First-principles data

gas-phase reaction NbF5(PH3) → NbF5 + PH3
functional: a collision-limit estimate on r²SCAN-D4//PBE0-D3(BJ)
remark: not checked against measurements
log10 of an upper bound on the high-pressure rate constant in s⁻¹ at 200 °C: 11.7
log10 of an upper bound on the high-pressure rate constant in s⁻¹ at 300 °C: 12.5
log10 of an upper bound on the high-pressure rate constant in s⁻¹ at 400 °C: 13.1

gas-phase reaction W(CO)5(PH3) → W(CO)4(PH3) + CO
functional: a collision-limit estimate on r²SCAN-D4//PBE0-D3(BJ)
remark: not checked against measurements
log10 of an upper bound on the high-pressure rate constant in s⁻¹ at 200 °C: -4.1
log10 of an upper bound on the high-pressure rate constant in s⁻¹ at 300 °C: -0.2
log10 of an upper bound on the high-pressure rate constant in s⁻¹ at 400 °C: 2.6

the gas-phase reaction Ir(iPr-amd)(CO)2 → Ir(iPr-amd)(CO) + CO, iPr-amd: N,N'-diisopropylacetamidinato
functional: a collision-limit estimate on ωB97M-V//PBE0-D3(BJ)
remark: not checked against measurements
log10 of an upper bound on the high-pressure rate constant in s⁻¹ at 400 °C: -2.2

gas-phase reaction [Y(OMe)3]2 → 2 Y(OMe)3
functional: a collision-limit estimate on ωB97M-V//PBE0-D3(BJ)
remark: not checked against measurements
log10 of an upper bound on the high-pressure rate constant in s⁻¹ at 200 °C: -8.0
log10 of an upper bound on the high-pressure rate constant in s⁻¹ at 300 °C: -3.1
log10 of an upper bound on the high-pressure rate constant in s⁻¹ at 400 °C: 0.3

gas-phase reaction Al(SiH3)Cl2 → Al(SiH3)Cl + Cl
functional: a collision-limit estimate on ωB97M-V//PBE0-D3(BJ)
remark: not checked against measurements
log10 of an upper bound on the high-pressure rate constant in s⁻¹ at 200 °C: -37.0
log10 of an upper bound on the high-pressure rate constant in s⁻¹ at 300 °C: -27.6
log10 of an upper bound on the high-pressure rate constant in s⁻¹ at 400 °C: -20.9

gas-phase reaction NbF5(NCMe) → NbF5 + MeCN, NCMe: acetonitrile
functional: a collision-limit estimate on CCSD(T)//PBE0-D3(BJ)
remark: not checked against measurements
log10 of an upper bound on the high-pressure rate constant in s⁻¹ at 200 °C: 7.7
log10 of an upper bound on the high-pressure rate constant in s⁻¹ at 300 °C: 9.4
log10 of an upper bound on the high-pressure rate constant in s⁻¹ at 400 °C: 10.5

gas-phase reaction [Ti(CF3)4]2 → 2 Ti(CF3)4
functional: a collision-limit estimate on ωB97M(2)//PBE0-D3(BJ)
remark: not checked against measurements; the functionals disagree widely; a species has a lower, rearranged form
log10 of an upper bound on the high-pressure rate constant in s⁻¹ at 200 °C: -2.9
log10 of an upper bound on the high-pressure rate constant in s⁻¹ at 300 °C: 1.3
log10 of an upper bound on the high-pressure rate constant in s⁻¹ at 400 °C: 4.2

the gas-phase reaction Ru(CO)4(PH3) → Ru(CO)4 + PH3
functional: a collision-limit estimate on ωB97M-V//PBE0-D3(BJ)
remark: not checked against measurements
log10 of an upper bound on the high-pressure rate constant in s⁻¹ at 200 °C: 4.8
log10 of an upper bound on the high-pressure rate constant in s⁻¹ at 300 °C: 7.0
log10 of an upper bound on the high-pressure rate constant in s⁻¹ at 400 °C: 8.7

gas-phase reaction LaCp2(CF3) → LaCp2 + CF3
functional: a collision-limit estimate on r²SCAN-D4//PBE0-D3(BJ)
remark: not checked against measurements
log10 of an upper bound on the high-pressure rate constant in s⁻¹ at 200 °C: -15.5
log10 of an upper bound on the high-pressure rate constant in s⁻¹ at 300 °C: -9.4
log10 of an upper bound on the high-pressure rate constant in s⁻¹ at 400 °C: -5.2

gas-phase reaction GaCl2(Me-amd) → GaCl2 + Me-amd, Me-amd: N,N'-dimethylacetamidinato
functional: a collision-limit estimate on ωB97M(2)//PBE0-D3(BJ)
remark: not checked against measurements
log10 of an upper bound on the high-pressure rate constant in s⁻¹ at 200 °C: -25.8
log10 of an upper bound on the high-pressure rate constant in s⁻¹ at 300 °C: -17.7
log10 of an upper bound on the high-pressure rate constant in s⁻¹ at 400 °C: -12.1

gas-phase reaction TaCpCl4 → TaCpCl3 + Cl
functional: a collision-limit estimate on ωB97M(2)//PBE0-D3(BJ)
remark: not checked against measurements
log10 of an upper bound on the high-pressure rate constant in s⁻¹ at 200 °C: -18.9
log10 of an upper bound on the high-pressure rate constant in s⁻¹ at 300 °C: -12.7
log10 of an upper bound on the high-pressure rate constant in s⁻¹ at 400 °C: -8.3

gas-phase reaction Hf(iBu)(OMe)3 → Hf(OMe)3 + iBu
functional: a collision-limit estimate on ωB97M(2)//PBE0-D3(BJ)
remark: not checked against measurements
log10 of an upper bound on the high-pressure rate constant in s⁻¹ at 200 °C: -13.4
log10 of an upper bound on the high-pressure rate constant in s⁻¹ at 300 °C: -7.3
log10 of an upper bound on the high-pressure rate constant in s⁻¹ at 400 °C: -3.1

gas-phase reaction MoCl4(NMe2) → MoCl4 + NMe2
functional: a collision-limit estimate on CCSD(T)//PBE0-D3(BJ)
remark: not checked against measurements
log10 of an upper bound on the high-pressure rate constant in s⁻¹ at 200 °C: -2.3
log10 of an upper bound on the high-pressure rate constant in s⁻¹ at 300 °C: 1.3

gas-phase reaction Ta(OH)2 → Ta(OH) + OH
functional: a collision-limit estimate on CCSD(T)//PBE0-D3(BJ)
remark: not checked against measurements; a ground state's spin is unsure; spin-orbit coupling is treated only roughly; a large T1 diagnostic; the program warned about an electronic state
log10 of an upper bound on the high-pressure rate constant in s⁻¹ at 200 °C: -44.1
log10 of an upper bound on the high-pressure rate constant in s⁻¹ at 300 °C: -33.4
log10 of an upper bound on the high-pressure rate constant in s⁻¹ at 400 °C: -25.9